[r2SCAN meta-GGA] LaZrNi2P2 [P-3m1]: interband ε2 (0.5 eV) = 21, interband ε2 (0.75 eV) = 20, interband ε2 (1 eV) = 19, interband ε2 (1.25 eV) = 20, interband ε2 (1.5 eV) = 15, interband ε2 (2 eV) = 13
[r2SCAN meta-GGA] ScAg3Al2 [P63/mmc]: interband ε2 (0.5 eV) = 126, interband ε2 (0.75 eV) = 76, interband ε2 (1 eV) = 30, interband ε2 (1.25 eV) = 16, interband ε2 (1.5 eV) = 14, interband ε2 (2 eV) = 15
[r2SCAN+rVV10] Ta2Se3 [C2/m]: interband ε2 (0.5 eV) = 17, interband ε2 (0.75 eV) = 20, interband ε2 (1 eV) = 18, interband ε2 (1.25 eV) = 10, interband ε2 (1.5 eV) = 9.7, interband ε2 (2 eV) = 8.7
[r2SCAN meta-GGA] Ag7In2Sn2 [C2/m]: interband ε2 (0.5 eV) = 118, interband ε2 (0.75 eV) = 76, interband ε2 (1 eV) = 53, interband ε2 (1.25 eV) = 38, interband ε2 (1.5 eV) = 28, interband ε2 (2 eV) = 19
[r2SCAN meta-GGA] VMn3Ru4 [Pmmm]: interband ε2 (0.5 eV) = 78, interband ε2 (0.75 eV) = 45, interband ε2 (1 eV) = 39, interband ε2 (1.25 eV) = 35, interband ε2 (1.5 eV) = 35, interband ε2 (2 eV) = 35
[r2SCAN meta-GGA] CaRuB4 [Pbam]: interband ε2 (3 eV) = 13, interband ε2 (5 eV) = 7.5
[r2SCAN meta-GGA] Cu2Au3Ge [P4/mmm]: interband ε2 (0.5 eV) = 82, interband ε2 (0.75 eV) = 72, interband ε2 (1 eV) = 50, interband ε2 (1.25 eV) = 38, interband ε2 (1.5 eV) = 22, interband ε2 (2 eV) = 14
[r2SCAN meta-GGA] TiNi2B4 [Immm]: interband ε2 (3 eV) = 12, interband ε2 (5 eV) = 8.8
[r2SCAN meta-GGA] Sr2Ir3Al9 [Cmcm]: interband ε2 (0.5 eV) = 29, interband ε2 (0.75 eV) = 24, interband ε2 (1 eV) = 24, interband ε2 (1.25 eV) = 18, interband ε2 (1.5 eV) = 13, interband ε2 (2 eV) = 13
[r2SCAN meta-GGA] Y4MgGa12 [Im-3m]: interband ε2 (3 eV) = 16, interband ε2 (5 eV) = 6.5
[r2SCAN meta-GGA] MgNiAs [Pnma]: interband ε2 (0.5 eV) = 40, interband ε2 (0.75 eV) = 21, interband ε2 (1 eV) = 20, interband ε2 (1.25 eV) = 13, interband ε2 (1.5 eV) = 6.7, interband ε2 (2 eV) = 9.7
[r2SCAN meta-GGA] La2AuIn7 [P4mm]: interband ε2 (0.5 eV) = 88, interband ε2 (0.75 eV) = 62, interband ε2 (1 eV) = 51, interband ε2 (1.25 eV) = 37, interband ε2 (1.5 eV) = 32, interband ε2 (2 eV) = 27
[r2SCAN meta-GGA] NbRh4Ga5 [P4/mmm]: interband ε2 (3 eV) = 14, interband ε2 (5 eV) = 6.0
[r2SCAN meta-GGA] Zr3Ni2RhAl3 [P-62m]: interband ε2 (3 eV) = 15, interband ε2 (5 eV) = 9.0
[r2SCAN meta-GGA] LaMg4Ag2 [Cmmm]: interband ε2 (3 eV) = 9.1, interband ε2 (5 eV) = 2.5
[r2SCAN meta-GGA] Sc2Mg2Cu3 [R-3m]: interband ε2 (3 eV) = 9.3, interband ε2 (5 eV) = 6.6